Task: estimate the DFT-HSE06 result for the C_Al-Zr_Al complex in α-Al2O3 in R-3c (charge -1, spin 1/2, about C1 symmetry, nucleus: Al with 6 O at 1.81 to 1.97 Å, 2.68 Å from the atom with the most spin) (remark: this charge is never the stable one; the isotropic part lacks core polarization).
Answer: smallest-magnitude principal value of the ²⁷Al hyperfine tensor 56.5 MHz, principal ²⁷Al hyperfine coupling of second-largest magnitude 56.9 MHz and largest-magnitude principal component of A(²⁷Al) 65.5 MHz

Q: What does DFT-HSE06 give for Ta on Al's site in wurtzite AlN in P63mc (charge +1, spin 1/2, about Cs symmetry, nucleus: Al with 4 N at 1.87 to 1.91 Å, 3.03 Å from the atom with the most spin) (remark: the isotropic part lacks core polarization)?
A: The smallest-magnitude principal value of the ²⁷Al hyperfine tensor is 38.3 MHz, the principal ²⁷Al hyperfine coupling of second-largest magnitude is 39.0 MHz and the largest-magnitude principal component of A(²⁷Al) is 42.1 MHz.